Calculations on melt-quenched amorphous Ti26Hf7.3O66.7 with r2SCAN+rVV10 (remark: a learned potential made the glass) yield a harmonic cV at 100 K of 0.182 J/g·K, a harmonic cV at 150 K of 0.295 J/g·K, a harmonic cV at 200 K of 0.385 J/g·K, a harmonic cV at 250 K of 0.453 J/g·K, a harmonic cV at 300 K of 0.504 J/g·K and a harmonic cV at 400 K of 0.569 J/g·K.
With r2SCAN+rVV10, we obtain for melt-quenched amorphous Al–Si–O (28.6 at.% Al, 9.5 at.% Si and 61.9 at.% O) (remark: a learned potential made the glass) a harmonic cV at 100 K of 0.228 J/g·K, a harmonic cV at 150 K of 0.398 J/g·K, a harmonic cV at 200 K of 0.548 J/g·K, a harmonic cV at 250 K of 0.672 J/g·K, a harmonic cV at 300 K of 0.772 J/g·K and a harmonic cV at 400 K of 0.914 J/g·K.
With r2SCAN+rVV10, we obtain for amorphous Al51Ta49 oxide (remark: a learned potential made the glass) a harmonic cV at 500 K of 0.475 J/g·K and a harmonic cV at 600 K of 0.497 J/g·K.
Calculations on melt-quenched amorphous B–Si–Ca–O (14.8 at.% B, 12.8 at.% Si, 12.4 at.% Ca and 60.1 at.% O) with r2SCAN+rVV10 (remark: a learned potential made the glass) yield a harmonic cV at 500 K of 0.993 J/g·K and a harmonic cV at 600 K of 1.06 J/g·K.
Calculations on amorphous Sb27Ge20Se53 with r2SCAN+rVV10 (remark: a learned potential made the glass) yield a harmonic cV at 100 K of 0.205 J/g·K, a harmonic cV at 150 K of 0.239 J/g·K, a harmonic cV at 200 K of 0.255 J/g·K, a harmonic cV at 250 K of 0.263 J/g·K, a harmonic cV at 300 K of 0.268 J/g·K and a harmonic cV at 400 K of 0.273 J/g·K.
Calculations on amorphous Sb57Ge13Se30 with r2SCAN+rVV10 (remark: a learned potential made the glass) yield a harmonic cV at 500 K of 0.240 J/g·K and a harmonic cV at 600 K of 0.241 J/g·K.
Calculations on melt-quenched amorphous SiAsSe (atomic ratio Si:As:Se = 36:28:36) with r2SCAN+rVV10 (remark: a learned potential made the glass) yield a harmonic cV at 100 K of 0.225 J/g·K, a harmonic cV at 150 K of 0.290 J/g·K, a harmonic cV at 200 K of 0.330 J/g·K, a harmonic cV at 250 K of 0.356 J/g·K, a harmonic cV at 300 K of 0.372 J/g·K and a harmonic cV at 400 K of 0.391 J/g·K.
Calculations on melt-quenched amorphous Hf–Al–La–O (18.5 at.% Hf, 12.3 at.% Al, 5.4 at.% La and 63.7 at.% O) with r2SCAN+rVV10 (remark: a learned potential made the glass) yield a harmonic cV at 500 K of 0.406 J/g·K and a harmonic cV at 600 K of 0.421 J/g·K.